Hf$_3$PdNi$_2$Al$_3$ in P$\bar{6}$2m, #189, (10$\bar{1}$0) surface plane, film thickness 12.0 Å by PBEsol => surface energy 2.39 J/m²
Ga$_2$AlN$_3$ in P$\bar{4}$m2, #115, neutral hydrogen interstitial defect (H$_\text{i}$), 48-atom cell, chemical potentials of the pure elements by LDA (remark: doubtful: it includes the strain energy of another functional's geometry) => formation energy 2.73 eV
Ti$_4$CoBi$_2$ in C2/c, #15, neutral titanium-site vacancy (V$_\text{Ti}$), 28-atom cell, chemical potentials of the pure elements by BEEF-vdW (remark: doubtful: it includes the strain energy of another functional's geometry) => formation energy 1.83 eV
W$_5$Mo$_4$ in I4/mmm, #139 by HSE06 => calculated band gap 0.00 eV